DFT results

tetragonal Os2ScZr (space group P4/mmm, tetragonal), partner: MgO(001) by r²SCAN+rVV10 => adhesion energy per unit area on MgO(001) at the r²SCAN+rVV10 level 1.56 J/m²
cubic Co2ScZr (space group Fm-3m, cubic), partner: MgO(001), face: (1 0 0) by r²SCAN+rVV10 => adhesion energy per unit area on MgO(001) at the r²SCAN+rVV10 level 2.24 J/m²
hexagonal Hf5NSi3 (space group P6_3/mcm, hexagonal), partner: MgO(001) by r²SCAN+rVV10 => adhesion energy per unit area on MgO(001) at the r²SCAN+rVV10 level 1.10 J/m², r2SCAN+rVV10 wetting ratio with MgO(001) 0.21
Ca2SnN (space group Cmcm) by r²SCAN+rVV10 => adhesion energy per unit area on MgO(001) at the r²SCAN+rVV10 level 0.32 J/m², r2SCAN+rVV10 wetting ratio with MgO(001) 0.15
ScZrTiOs3 (space group P4mm), partner: MgO(001) by r²SCAN+rVV10 => adhesion energy per unit area on MgO(001) at the r²SCAN+rVV10 level 2.74 J/m²
tetragonal Ga2NTa4 (space group P4/mmm, tetragonal), partner: MgO(001) by r²SCAN+rVV10 => adhesion energy per unit area on MgO(001) at the r²SCAN+rVV10 level 2.65 J/m², r2SCAN+rVV10 wetting ratio with MgO(001) 0.52
rhombohedral CaHf3N4 (space group R-3m, rhombohedral), partner: MgO(001) by r²SCAN+rVV10 => adhesion energy per unit area on MgO(001) at the r²SCAN+rVV10 level 0.65 J/m², r2SCAN+rVV10 wetting ratio with MgO(001) 0.19, excess energy per unit area of the interface with MgO(001) (r²SCAN with rVV10 nonlocal correlation) 2.30 J/m²
orthorhombic TaW3 (space group Immm, orthorhombic) by r²SCAN+rVV10 => adhesion energy per unit area on MgO(001) at the r²SCAN+rVV10 level 1.06 J/m², excess energy per unit area of the interface with MgO(001) (r²SCAN with rVV10 nonlocal correlation) 3.94 J/m²